Compound & Symmetry & Case & Theory & Surface energy σ [J m⁻²] \\
\hline
monoclinic strontium bismuth oxide (Sr$_2$Bi$_2$O$_5$) & P2$_1$/m, #11 & (100) surface, terminated by O over Bi & r2SCAN meta-GGA & 0.18 \\
orthorhombic strontium rhodium oxide (SrRh$_2$O$_4$) & Pmmn, #59 & (001) surface, terminated by a half layer of O over a half layer of Rh, Sr, a half layer of O and 4 O & r2SCAN meta-GGA & 1.67 \\
tetragonal Ba$_2$Ag$_2$CoO$_2$Se$_2$ & I4/mmm, #139 & (001) surface, terminated by a half layer of Ag over Se & r2SCAN meta-GGA & 0.81 \\
BiCuO2 & C2/m & (010) surface, ending in BiCuO2 over BiCuO2 & r2SCAN meta-GGA & 0.38 \\